DFT results

SrCoGe3 (I4mm) by the RPA on the rivals' mixture (on r2SCAN's orbitals) => RPA energy with respect to decomposition products 23 meV/atom
HgAg2SiTe2Se2 (C2) by the RPA on the rivals' mixture (on r2SCAN's orbitals) => RPA energy with respect to decomposition products 65 meV/atom